First-principles data

Within HISS, Se-decorated O vacancy near the interface of amorphous SiO2 on amorphous InGaZnO4 (interface model 2) (a-InGaZnO4 side of interface 1, d = 1.2 Å) (remark: one site in one model; not checked against measurements) is found to have a dissociation energy for release of a free Se atom, defect charge q = 0 in both initial and final states of 3.99 eV and an E_bind of Se (isolated-atom reference, positive = stable against loss of the atom), EF at the amorphous InGaZnO4 CBM of 3.99 eV.